Compound, Symmetry, Case, Theory, Remark, Result
tetragonal MgCa3Te4(111) surface, "P4/mmm, #123", "top layer half a plane of MgTe, then CaTe", r2SCAN+rVV10, -, surface energy per unit area 0.53 J m-2
tetragonal strontium iron molybdenum oxide(101) surface, "I4/m, #87", "top layer half a plane of Fe, then O", r²SCAN, -, sphere-integrated magnetic moment of the topmost iron atoms 3.01 μ_B
monoclinic WMnSr2O6(001) surface, "P21/c, #14", "top layer 2 O, then MnW, from the bulk band edges", HSE, -, electron affinity χ 2.74 eV
triclinic SnCsSe3, "P-1, #2", "Br_Se, Wyckoff position 2i (0.34, 0.21, 0.95), at the chemical potential limit that most favours the defect", r2SCAN+rVV10 with HSE06 band edges, -, ΔEf(q = +1) with the Fermi energy at the VBM -0.21 eV; ΔEf(q = -1) with the Fermi energy at the VBM 2.83 eV
scheelite zirconium orthogermanate, -, Sb_Ge, r2SCAN with HSE06 band edges, further charges may be stable, "zero-phonon line for hole capture in charge state -1 4.10 eV; E_rel (h⁺ capture at q = -1) 1.04 eV; ⟨ħω⟩ (h⁺ capture, initial q = -1) 77 meV; HR factor S, lower limit (h⁺ capture, charge state -1) 13.4; classical energy barrier for hole capture by multiphonon emission at charge -1 2.26 eV; PL peak position for radiative hole capture by the -1 charge state 3.06 eV"
tetragonal BeCd3Te4, "I-42m, #121", Be_i, r2SCAN+rVV10 with HSE06 band edges, further charges may be stable, E(+2/0) - E_VBM 1.56 eV; E_CBM - E(+2/0) 0.50 eV
LiBrO4·H2O, C2/c, "(10-1) surface, ending in O over BrO2H, from the bulk band edges", HSE, -, ionization potential (IP) 9.89 eV
Ca2YSbO6, R-3, "(01-12) surface, ending in CaO over CaO, from the bulk band edges", HSE, -, ionization potential (IP) 5.83 eV